Simulation summary

When orthorhombic In2 S1 Te1 (space group Pmn2_1, orthorhombic) is calculated with PBEsol, the lowest optical phonon at the zone centre (negative if imaginary) is 33.81 cm⁻¹. When rhombohedral C1 In2 Te1 (space group R3m, rhombohedral) is calculated with PET-OMat-S (machine-learned potential), the lowest optical phonon at the zone centre (negative if imaginary) is 54.50 cm⁻¹. We ran MACE-MPA-0 (machine-learned potential) on monoclinic zinc metastannate (space group C2/m, monoclinic) and found that its lowest optical phonon at the zone centre (negative if imaginary) is 71.80 cm⁻¹. When AuCuSn2 (space group P-3m1) is calculated with PET-OMAD-S (machine-learned potential), the lowest optical phonon at the zone centre (negative if imaginary) is 81.45 cm⁻¹.